Formula	Case	Functional	Remark	XPS chemical shift ΔEb of the Ga 2p level relative to its mean in the defect-free film [eV]
Ga-Zn-O in the amorphous phase (Ga:Zn at. ratio 5:1)	Ga atom (with a share of the trapped electrons; neighbours O at 1.91, 1.91 and 2.05 Å; nearest metal Ga at 2.47 Å; 2.55 Å from the defect) at interstitial H (charge -1; as a hydroxyl; nearest metals Ga at 2.3 Å, Zn at 2.4 Å, Ga at 2.6 Å, Ga at 3.1 Å and Zn at 3.2 Å)	LAK ΔSCF on r²SCAN geometries	not checked against measurements; a learned potential made the glass; metals trap two of the electrons; without the cell's charged background, about 0.2 eV higher per unit of positive charge	-0.41